* La3Pt4Zn4 in No. 12, neutral La_i, 33-atom supercell: r2SCAN+SOC electronic DOS in a window of about ±0.4 eV centered on the Fermi energy 0.513 states/eV per atom
* Sc4SnBiN2 (11-20) in No. 187, 8.3 Å thick: HSE06 vacuum work function 3.45 eV
* GeSi5 in No. 187, neutral V_Si (site 4 of 5), 48-site supercell, μ_Ge at the Ge-rich limit: WC (remark: doubtful: it includes the strain energy of another functional's geometry) E_form 2.67 eV
* Mg2Rh5ZnB2 in No. 127: HISS electronic DOS in a window of about ±0.4 eV centered on the Fermi energy 0.242 states/eV per atom
* ScNi6P4 in No. 187: PBEsol+DMFT largest long-lived d-shell local moment in the paramagnetic state 0.043 Bohr magnetons, highest instantaneous on-site magnetic moment of the d electrons 1.004 Bohr magnetons
* NbSe in No. 187: r²SCAN K_0 158 GPa
* Y5Rh2O12 in No. 12: HSE06 largest atomic spin magnetic moment 0.820 Bohr magnetons
* Ba8Au2P (001) in No. 12, 14.8 Å thick: r2SCAN+D3(BJ)-ATM vacuum work function 2.48 eV